- NbRuP (niobium ruthenium phosphide) (space group Pnma), (010) slab, 3.7 Å slab: DFT-r2SCAN surface energy 2.4 J/m2
- Sc-Zr-In compound ScZr₄In₅ (space group P4/mmm), (101) slab, 9.3 Å slab: r2SCAN+D3(BJ) density of states within about 0.2 eV of the Fermi level 0.781 states/eV per atom
- Au-Cu-In compound Au₄Cu₄In (space group I4/m), (100) slab, 12.1 Å slab: DFT-HSE06 computed band gap 0.0 eV
- KNaS (potassium sodium sulfide) (space group P4/nmm), neutral point defect K_{Na}, relative to the pure elements, supercell of 24 atoms: DFT (LDA) (remark: doubtful: it includes the strain energy of another functional's geometry) formation energy 0.3 eV
- MgV₂Cl₆ (magnesium vanadium chloride) (space group C2/m), sheet, layer count 2: DFT-r2SCAN (remark: not the ground state) largest spin moment on one atom 2.624 μB
- Nb-Fe-Rh compound Nb₆FeRh (space group Pm3̄), neutral point defect V_{Fe}, 32 atoms/cell: DFT-r2SCAN density of states within about 0.4 eV of the Fermi level 0.867 states/eV per atom
- Au₄InBiSb₂ (gold indium bismuth antimonide) (space group I4/mmm): DFT-r2SCAN density of states within about 0.4 eV of the Fermi level 0.440 states/eV per atom
- Li₂TaO₃ (lithium tantalum oxide) (space group C2/m), neutral point defect V_{O} (site 1 of 2), relative to the pure elements, supercell of 36 atoms: DFT-r2SCAN formation energy 6.5 eV